| compound | symmetry | case | method | remark | result |
|---|---|---|---|---|---|
| Ba2PrRuO6 | P4/mmm | +4.5% uniaxial strain along [100] | PBEsol+SOC | doubtful: the run may have ended in a false, metastable or unconverged electronic or spin state | total magnetic moment per atom 0.14 μ_B/atom |
| tetragonal Mn2FePtPd2 | P4mm, tetragonal | +1.5% uniaxial strain along [110] | r2SCAN | not the ground state | reflectivity R(λ = 589 nm) 54.13 %; n(589 nm) 2.256; imaginary part of the refractive index at 589 nm 3.012; n(193 nm) 1.080; imaginary part of the refractive index at 193 nm 1.843 |
| Zr2TiPtSe8 | P2/m | - | rev-vdW-DF2 | - | mean atomic volume 23.3 Å^3/atom |
| monoclinic SnPb5S2Se4 | C2/m, monoclinic | - | LDA | - | computed electronic band gap 0.00 eV |
| tetragonal NaLi2CrO4 | I-42m, tetragonal | at 2.5 GPa | r2SCAN | - | computed electronic band gap 0.00 eV |
| hexagonal WSnS4 | P-6m2, hexagonal | - | PBEsol0 | - | computed smallest valence-to-conduction band gap at the same k-point 2.317 eV |
| cubic IrRuZnGa | F-43m, cubic | +1% biaxial strain in the (110) plane | r2SCAN | - | mean atomic volume 13.7 Å^3/atom |
| rhombohedral ordered Hg0.4Cd0.6Te | R3m, rhombohedral | - | PET-MAD-S 1.6 (machine-learned potential) | without LO-TO splitting | top zone-centre optical mode 155 1/cm |
| orthorhombic Pd3Cu3Au2 | Cmmm, orthorhombic | +2% biaxial strain in the (001) plane | SevenNet-l3i5 (machine-learned potential) | - | mean atomic volume 15.0 Å^3/atom |
| V4Zr | I4/m | - | r2SCAN | - | mean atomic volume 15.3 Å^3/atom |
| Ti3WCN2 | Imm2 | - | PET-OMAD-S (machine-learned potential) | - | Hill shear modulus 142.4 GPa; Young's modulus (Voigt–Reuss–Hill average) 357.8 GPa; Hill-averaged Poisson ratio 0.256; polycrystalline longitudinal sound velocity 7.296 km/s; polycrystalline transverse sound velocity 4.178 km/s; θD from the mean sound velocity 627.4 K |
| Cs2InBiI6 | Fm-3m | +3% biaxial strain in the (111) plane | TPSSh | - | computed electronic band gap 1.20 eV |
| orthorhombic Sc4BiSe3 | Pmmm, orthorhombic | +2.4% uniaxial strain along [010], other dimensions held | PBEsol | - | density of states within about 0.2 eV of the Fermi energy 0.561 states/eV per atom; E(ε) − E(0) 6.347 meV/atom; σ_uniaxial (tensile > 0) 3.982 GPa |
| monoclinic ZnAl2SnN4 | Pm, monoclinic | -1% biaxial strain in the (001) plane | r2SCAN | - | maximum first-shell bond length around aluminum 2.023 Å; εzz (z normal to the (001) plane) 0.739 % |
| tetragonal Mn2N (dimanganese nitride) | P4_2/mnm, tetragonal | - | HSE06 | - | computed electronic band gap 0.00 eV |
| cubic MnBiO3 | Pm-3m, cubic | - | SCAN | - | mean atomic volume 11.5 Å^3/atom |